Within PBEsol on HSE06 geometries, a F–Zr defect pair (F_O–Zr_Hf) in ferroelectric orthorhombic HfO2 (charge 0, spin 1/2, on the O site with 3 Hf at a mean 2.10 Å, about C1 symmetry, nucleus: Zr with 6 O at 2.10 to 2.38 Å and 1 F at 2.21 Å, part of the defect and with the most spin) (remark: hardly checked against measurements for such a metal; the electron may be partly the host's own; the orbital term is left out, and may be large; the isotropic part lacks core polarization) is found to have an axial ⁹¹Zr hyperfine coupling b (A∥ = a + 2b) of -12.9 MHz.
Zr interstitial in hydrogenated amorphous silicon nitride (a-SiN:H, 20 at.% H) (charge +4, Fermi level at the gap centre, ⟨lowest-energy site⟩ averaged over the simulation cells) was studied in HSE06 on r2SCAN geometries (remark: not checked against measurements; the glass is a bond-switching model), where its solution energy (against a free Zr atom) equals -2.14 eV.
A Si atom (in C6H16NSi; bonded to 2 H and N, and to Cl of the surface) of reacted SiH3(NiPr2) (split into C6H16ClNSi (with Cl from the slab, with no bond to the surface) and H (on Ge)) on dimerized (100) surface of Si0.5Ge0.5 with (2×1) periodicity and one chlorine atom adsorbed on each dimer atom (at a coverage of 0.82/nm²) was studied in r2SCAN ΔSCF on r2SCAN+rVV10 geometries (remark: its lab check passed, but had no case like this; one random arrangement of the alloy; other products may be lower), where its core-level Si 2p3/2 binding energy (from the vacuum level of the adsorbate-free surface, calibrated to one measured line) equals 106.38 eV, its core-level Si 2p3/2 binding-energy shift (relative to the substrate's own line) equals 1.07 eV, its initial-state part of the Si 2p3/2 shift (relative to the substrate's own line) equals -0.79 eV and its final-state (screening) part of the Si 2p3/2 shift (relative to the substrate's own line) equals 1.86 eV.
Within DFT (PBEsol), S diffusion along the Σ27 (115)[1-10] symmetric tilt grain boundary in fcc Cu (remark: the same calculation in r2SCAN missed its lab check) is found to have an activation energy including any defect formation (along [1-10]) of 0.91 eV, an activation energy including any defect formation (along [55-2]) of 1.25 eV, an activation energy in the easiest direction minus the bulk's of -0.70 eV and an activation energy in the easiest direction minus the bulk's, plus the segregation energy of -1.03 eV.